La6BiP2Te3 (#12)
functional: r2SCAN+rVV10
states at Fermi level with spin-orbit coupling: 0.38 per eV per atom

Co2ZnGa (P4/mmm)
functional: r2SCAN
log moment slope with log volume: 3.14
hydrostatic bulk modulus: 138 GPa